Si(110) slab whose topmost Si atoms each carry one H, reaction Si-H* + InMe3 → Si-InMe2* + CH4 (ligand exchange on a hydrogen-ended surface), periodic cell with a 1.25 nm² cross section; r2SCAN+rVV10; saddle-point distance R(H···C) of the bond formed in the reaction: 1.58 angstrom; saddle-point distance R(In···Si) of the bond formed in the reaction: 3.00 angstrom; TS bond length of the scissile Si-H bond: 1.89 angstrom; TS bond length of the scissile In-C bond: 2.37 angstrom; TS imaginary frequency (lower bound): 1277 cm⁻¹
α-cristobalite SiO2(101) with 4.9 single silanols per nm², reaction Sn-O-H* + AlMe3 → Sn-O-AlMe2* + CH4 (next cycle's ligand exchange; following O-H* + SnCl4 → O-SnCl3* + HCl and then O-SnCl3* + H2O → O-SnCl2(OH)* + HCl and then O-SnCl2(OH)* + H2O → O-SnCl(OH)2* + HCl and then O-SnCl(OH)2* + H2O → O-Sn(OH)3* + HCl; the grafted Sn is bonded to one O and one OH of the surface), 1.63 nm² cell; r2SCAN+rVV10 (remark: the starting surface has a lower form); saddle-point distance R(H···C) of the bond formed in the reaction: 1.38 angstrom; saddle-point distance R(Al···O) of the bond formed in the reaction: 3.07 angstrom; TS bond length of the scissile O-H bond: 1.26 angstrom; TS bond length of the scissile Al-C bond: 2.12 angstrom; TS imaginary frequency (lower bound): 1016 cm⁻¹